We ran LAK ΔSCF on r2SCAN geometries on an O atom (neighbours Ga at 1.89 Å (which has 4 O), Ga at 2.02 Å (5 O), In at 2.19 Å (7 O), In at 2.23 Å (6 O)) in amorphous In-Ga mixed oxide with a molar In-to-Ga ratio of 2:1 (pristine structure from quench run 2) (remark: not checked against measurements; a learned potential made the glass) and found that its O 1s chemical shift in binding energy, referenced to the average of all O sites in the defect-free film is 0.75 eV.
When the NH3 overlayer on C54 TiSi2(131) (mixed Si/Ti termination, a < b < c) (A = 1.11 nm²) is calculated with rev-vdW-DF2, the Φ at 0.9 adsorbates per nm² is 3.63 eV, the mean Bader charge per adsorbate at 0.9 per nm² is 0.05 e, the Φ at 3.6 adsorbates per nm² is 2.36 eV, the mean Bader charge per adsorbate at 3.6 per nm² is -0.02 e, the Φ at 5.4 adsorbates per nm² is 2.27 eV and the mean Bader charge per adsorbate at 5.4 per nm² is -0.08 e.
When an ordered monolayer of the phosphonic acid C4H11O3P (R-PO(OH)2 → RPO3* + H2, R = butyl) on clean Ru(0001) is calculated with optB88-vdW on rev-vdW-DF2 geometries (remark: this kind of calculation missed its lab check), the energetically most favorable coverage on a per-molecule basis (out of 3.17, 3.97 and 4.54) is 3.97 molecules/nm².
When an yttrium atom occupying a germanium lattice site in rutile germanium(IV) oxide [P42/mnm] (-1 charge state, 1 × 10²⁰ defects per cm³, excluding scattering by free carriers, isotropic average) is calculated with HSE06 (partly with r2SCAN force constants) + T-matrix and Boltzmann transport (remark: the same calculation in r2SCAN missed its lab check on dopants that give free carriers; the defect's scattering is probably a little low), the reduction in lattice thermal conductivity at 300 K is 25 % and the 1/κ_defective − 1/κ_pristine at 300 K is 6.4 m K/kW.
We ran transition-state theory on PBEsol with r2SCAN+rVV10's prefactor on a single Co adatom on Os(0001) (remark: the same calculation in r2SCAN+rVV10 missed its lab check on barriers) and found that its k_hop per path along the easiest direction (T = 25 °C) is 740000 s⁻¹, its k_hop per path along the easiest direction (T = 100 °C) is 1.6e+07 s⁻¹, its k_hop per path along the easiest direction (T = 250 °C) is 5.2e+08 s⁻¹ and its k_hop per path along the easiest direction (T = 400 °C) is 3.6e+09 s⁻¹.
We ran transition-state theory with Eckart tunneling on ωB97M-V//ωB97X-D3(BJ) on the gas-phase reaction Mo(N(CH3)2)4 + cyclo[CH2SiH2CH2SiH2] → Mo(CH2SiH2CH2SiH2N(CH3)2)(N(CH3)2)3 (second reactant: a molecular model of a carbosilane ring of two Si; surface modeled: a low-k organosilicate) (remark: not checked against measurements; another of the model's groups binds in the highest saddle, which may lie too low) and found that its log10 of the bimolecular rate constant in cm³/(molecule·s) at 100 °C (high-pressure limit) is -24.5, its log10 of the bimolecular rate constant in cm³/(molecule·s) at 200 °C (high-pressure limit) is -22.8, its log10 of the bimolecular rate constant in cm³/(molecule·s) at 300 °C (high-pressure limit) is -21.6 and its log10 of the bimolecular rate constant in cm³/(molecule·s) at 400 °C (high-pressure limit) is -20.8.
We ran r2SCAN-D4/SMD//B3LYP-D4 with no outer waters on the aqueous conversion of [VO(C2H5NO2)(OH)2(H2O)2]⁺ (distorted octahedral, singlet, ligand bound by 1 carboxyl O, protonated at amine N) to [VO2(C2H5NO2)(H2O)2]⁺ (trigonal bipyramidal, singlet, ligand bound by 1 carboxyl O, protonated at amine N) (balanced by liquid water; ligand, in any protonation state: glycinate) (remark: not checked against measurements) and found that its standard Gibbs free energy change at 25 °C is 0.0 kJ mol⁻¹.
When a substitutional selenium atom in Si (elemental silicon) (charge +1, spin 1/2, about Td symmetry, nucleus: Si with 4 Si at 2.36 Å, 5.92 Å from the atom with the most spin, mean of 24 alike) is calculated with HSE06 hybrid DFT, the Voronoi spin population of the atom is 0.001 electrons.
When a C atom (bonded to H and 2 C; one of 3 alike) of intact adsorbed MgCp2 on β-Si3N4(0001) with 6.0 NH2 and 6.0 NH per nm² (coverage 0.67 per nm²) is calculated with r2SCAN ΔSCF on r2SCAN+rVV10 geometries (remark: its lab check passed, but had no case like this; partly dissociated, with a bond stretched by over 18%), the C 1s XPS binding energy referred to the vacuum level of the surface before adsorption and calibrated to a single measured peak is 287.55 eV.
When the gas-phase reaction WF6 + SiH(OSiH3)3 → W(Si(OSiH3)3)F5 + HF (second reactant: a molecular model of a hydride; surface modeled: silica) is calculated with ωB97X-D3(BJ), the activation entropy at 298 K and 1 bar relative to the separated reactants on the singlet surface is -168.7 J/(mol K) and the ZPVE term in the enthalpy barrier for the singlet channel with respect to infinitely separated reactants is -2.9 kJ mol⁻¹.
We ran r2SCAN meta-GGA on a substitutional nitrogen atom in Ge (germanium) (at the measured lattice, charge +1, Td symmetry, local vibrational mode: the only one, 3-fold degenerate) and found that its ν_harm(¹⁵N) − ν_harm(¹⁴N) for isotopic substitution of the defect N is -11.5 cm^-1.
We ran LAK on r2SCAN geometries on an In atom (bonded to 5 O at 2.05 to 2.20 Å) in amorphous In-Ga-Zn-O (In:Ga:Zn = 3:1:1) (pristine structure from quench run 2) (remark: such values missed their lab check, which had only other elements; a learned potential made the glass) and found that its ¹¹⁵In NQCC (C_Q) is -156 MHz.
When the reaction Mg(HCOO)* + F* + HCOOH(g) → Mg(HCOO)2* + HF(g) at a top Mg atom (originally bonded to 5 F) on MgF2 (110) (cell area 1.58 nm²) is calculated with HSE06-D3(BJ)//r2SCAN+rVV10 (remark: not checked against measurements; a state may be metastable), the ligand-uptake reaction energy is 0.22 eV.
When the gas-phase dissociative electron attachment e⁻ + PtMe(cod) → PtMe⁻ + cod (cod: 1,5-cyclooctadiene) is calculated with r2SCAN-D4//ωB97X-D3(BJ) (remark: not checked against measurements), the thermodynamic energy threshold E_thr at 0 K is 0.96 eV.
We ran HSE06 hybrid DFT on YPd2Ge [Pnma] (r2SCAN-optimized geometry, lattice parameters a > b > c) and found that its (ρ₀λ)_a, constant mean free path is 40.2 ×10⁻¹⁶ Ω m², its (ρ₀λ)_b, constant mean free path is 23.4 ×10⁻¹⁶ Ω m², its resistivity–mean free path product for transport along c, constant-λ approximation is 54.5 ×10⁻¹⁶ Ω m² and its ρ·λ (constant-MFP model, with ρ taken as 3/Tr σ) is 34.9 ×10⁻¹⁶ Ω m².
We ran r2SCAN meta-GGA on In on Sn's site next to Nb on Sn's site in rutile SnO2 [P42/mnm] (charge 0, atom: Nb with 6 O at 1.91 to 2.05 Å, part of the defect) and found that its ground-state Bader charge of Nb is 2.87 e.